- MoS2, recoiling Mo atom, 2H polytype, bonded to 6 S, 150-atom cell at 0 K, at r2SCAN+rVV10's lattice, kicked along [-1 0.5 0.5 0.29], 24° from pointing at a bonded neighbour, on a line that passes 1.0 Å from the S atom 2.2 Å ahead: r2SCAN molecular dynamics largest single-atom E_kin excluding the struck atom, following a recoil of 6.91 eV 1.9 eV, largest single-atom E_kin excluding the struck atom, following a recoil of 11.9 eV 3.8 eV, largest single-atom E_kin excluding the struck atom, following a recoil of 14.3 eV 4.6 eV, largest single-atom E_kin excluding the struck atom, following a recoil of 17.2 eV 5.7 eV, largest single-atom E_kin excluding the struck atom, following a recoil of 18.8 eV 6.4 eV, largest single-atom E_kin excluding the struck atom, following a recoil of 20.6 eV 7.1 eV